Calculated properties

| formula | symmetry | case | theory | result |
|---|---|---|---|---|
| BiPu2Sb | #123 | - | HSE06 | density of states within about 0.4 eV of the Fermi level 0.649 states/eV per atom; spin polarisation near the Fermi level 82.60 %; largest spin moment on one atom 5.015 μB |
| Sr3Ga8 | C2/m | Sn substituting for Ga (site 2 of 4), 1 in 24 | HSE06 | density of states within about 0.4 eV of the Fermi level 0.283 states/eV per atom |
| Al3RhMg2 | #194 | neutral Mg antisite on the Rh site (Mg_Rh), cell size N_atoms = 36 | MVS | density of states within about 0.4 eV of the Fermi level 0.310 states/eV per atom |
| Pt6ScMg8 | #148 | - | MS-B86bl | density of states within about 0.4 eV of the Fermi level 0.384 states/eV per atom |
| La10Ag8ZnCu | I4/mmm | - | PBEsol | density of states within about 0.4 eV of the Fermi level 1.065 states/eV per atom; highest zone-centre vibration of the computed cell 137.0 cm⁻¹; energy of mixing from La5Ag4Cu and La5Ag4Zn in the P4/mmm structure 3.624 meV/atom |
| Heusler GaCu2Sc | #225 | W substituting for Sc (W_Sc), 1 of 8 replaced | BLYP | density of states within about 0.4 eV of the Fermi level 0.318 states/eV per atom |
| AuIr3Y4 | #123 | - | r2SCAN | density of states within about 0.4 eV of the Fermi level 0.472 states/eV per atom |
| Zr3Ti2Sb3 | P63/mcm | V substituting for Ti, 1 in 8 | PBEsol | density of states within about 0.4 eV of the Fermi level 0.922 states/eV per atom |
| Ti7HfN8 | #12 | - | PBEsol | density of states within about 0.4 eV of the Fermi level 0.408 states/eV per atom |
| Mo4VGeSi2 | #15 | Zn substituting for Ge (Zn_Ge), 1 of 4 replaced | LDA | density of states within about 0.4 eV of the Fermi level 0.611 states/eV per atom |
| Yb2CN2O2 | #164 | Si substituting for C (Si_C), 1 of 4 replaced | HSE06 | density of states within about 0.4 eV of the Fermi level 0.728 states/eV per atom |
| NbPtS4 | P-3m1 | Sb substituting for S (next to 3 Nb), 1 in 16 | optB88-vdW | density of states within about 0.4 eV of the Fermi level 0.338 states/eV per atom |
| CuY4SeS2 | #10 | - | rev-vdW-DF2 | density of states within about 0.4 eV of the Fermi level 0.529 states/eV per atom |
| Pd2TiSc | #123 | neutral Ti monovacancy (V_Ti), cell size N_atoms = 32 | HSE06 | density of states within about 0.4 eV of the Fermi level 0.671 states/eV per atom |
| PtCoRuV | #47 | neutral Ru antisite on the vanadium site (Ru_V), cell size N_atoms = 32 | r²SCAN+SOC | density of states within about 0.4 eV of the Fermi level 0.881 states/eV per atom |
| V3Ta4 | #191 | neutral vanadium antisite on the Ta site (14-fold site), cell size N_atoms = 28 | r2SCAN | density of states within about 0.4 eV of the Fermi level 0.998 states/eV per atom |